1. AgAuGa2S8 [P-1]: MACE-MPA-0 (machine-learned potential) polycrystalline shear modulus in the Voigt-Reuss-Hill approximation 17.25 GPa, VRH-averaged elastic modulus E 43.37 GPa, ν (Hill average) 0.257, aggregate compressional wave velocity V_P 3.319 km s⁻¹, polycrystalline shear wave velocity 1.898 km s⁻¹, Debye characteristic temperature from elastic data 230.3 K